DFT results

Q: What does r2SCAN give for Fe on C's site in 3C-SiC (F-43m) (charge +1, 1 unpaired electron, Fe relaxed off the site, like an interstitial beside a vacancy)?
A: The on-site force constant of Fe (softest direction) is 9.7 eV/Å², the on-site force constant of Fe (intermediate direction) is 21.3 eV/Å² and the on-site force constant of Fe (stiffest direction) is 28.4 eV/Å².

Task: estimate the PBEsol result for Feᵢ in β-gallium sesquioxide (defect charge +1, spin magnetic moment 3 μ_B) (remark: rough, as an atom is too loosely held to be harmonic).
Answer: on-site force constant of Fe (softest direction) 4.4 eV/Å², on-site force constant of Fe (intermediate direction) 9.0 eV/Å² and on-site force constant of Fe (stiffest direction) 30.1 eV/Å²

Task: estimate the HSE06 result for Fe_Ga in IGZO (R3m) (ordered supercell, q = 0, 5 unpaired spins).
Answer: on-site force constant of Fe (softest direction) 15.8 eV/Å², on-site force constant of Fe (intermediate direction) 20.2 eV/Å² and on-site force constant of Fe (stiffest direction) 20.2 eV/Å²

Q: What does PBEsol give for Fe_In in zinc-blende indium monophosphide (neutral defect with 5 unpaired electrons)?
A: The on-site force constant of Fe (in any direction) is 8.9 eV/Å².

Q: What does HSE06 give for Fe on Al's site in zinc-blende AlAs (F-43m) (charge -1, 4 unpaired electrons)?
A: The on-site force constant of Fe (softest direction) is 7.9 eV/Å², the on-site force constant of Fe (intermediate direction) is 7.9 eV/Å² and the on-site force constant of Fe (stiffest direction) is 8.2 eV/Å².

Task: estimate the PBEsol result for Feᵢ in cubic boron monoarsenide (neutral defect with 2 unpaired electrons) (remark: from a small supercell, whose images affect the defect strongly).
Answer: on-site force constant of Fe (in any direction) 10.0 eV/Å²

Q: What does r2SCAN give for Feᵢ in alpha-aluminum(III) oxide (charge state +2)?
A: The on-site force constant of Fe (softest direction) is 36.2 eV/Å², the on-site force constant of Fe (intermediate direction) is 36.2 eV/Å² and the on-site force constant of Fe (stiffest direction) is 39.2 eV/Å².

Q: What does PBEsol give for Fe_Zn in wurtzite zinc monoxide (P6₃mc) (defect charge +1, spin magnetic moment 5 μ_B)?
A: The on-site force constant of Fe (softest direction) is 17.3 eV/Å², the on-site force constant of Fe (intermediate direction) is 18.1 eV/Å² and the on-site force constant of Fe (stiffest direction) is 18.1 eV/Å².

Q: What does r2SCAN give for Feᵢ in bixbyite diindium trioxide (defect charge +2, spin magnetic moment 4 μ_B) (remark: rough, as an atom is too loosely held to be harmonic)?
A: The on-site force constant of Fe (softest direction) is 11.9 eV/Å², the on-site force constant of Fe (intermediate direction) is 15.2 eV/Å² and the on-site force constant of Fe (stiffest direction) is 15.2 eV/Å².

Task: estimate the HSE06 result for Fe on In's site in zinc-blende InAs (F-43m) (neutral, 5 unpaired electrons) (remark: one k-point may split these falsely by several percent).
Answer: on-site force constant of Fe (softest direction) 7.5 eV/Å², on-site force constant of Fe (intermediate direction) 7.5 eV/Å² and on-site force constant of Fe (stiffest direction) 7.8 eV/Å²

Task: estimate the PBEsol result for Fe on Mg's site in MgO (Fm-3m) (charge +1, 5 unpaired electrons).
Answer: on-site force constant of Fe (in any direction) 13.4 eV/Å²